{"formula": "B-doped wurtzite GaN with B on 16.7% of cation sites", "case": "(0001) film, 0% biaxial strain, one Ga₄₀B₈N₄₈ SQS", "xc": "r²SCAN+rVV10", "crystallographic density [g/cm³]": 5.966, "effective polar phonon frequency perpendicular to c [cm-1]": 582, "c-axis effective polar phonon wavenumber [cm-1]": 522}
{"formula": "the gas-phase dissociative electron attachment e⁻ + Mo(C2Me2)(CO)4 → Mo(C2Me2)(CO)3⁻ + CO", "case": "C2Me2: 2-butyne", "xc": "B2GP-PLYP-D3(BJ)//ωB97X-D3(BJ)", "remark": "not checked against measurements", "Eth (thermochemical, 0 K) [eV]": -0.02}